Calculated properties

LaScGe (space group I4/mmm, tetragonal) by DFT-PBE => mean density of states in a window of roughly ±0.2 eV centred on EF 1.279 states/eV per atom